* TiN(111), with a full layer of O in the places of the next N, and H on one O in three, surface O atom (bonded to 3 Ti, and to Hf of the adsorbate; 0.2 Å above the adsorbate-free surface's top heavy atom) beside reacted Hf(NMe2)4 (turned into C8H27HfN4 (with H3 from the slab, on O)), coverage 0.62 per nm²: r2SCAN+rVV10 (remark: an idealized termination; other products may be lower) length of the shortest oxygen–titanium bond 2.18 Å, largest bonded O–Ti distance 2.19 Å, O–Hf bond length to the adsorbate 2.05 Å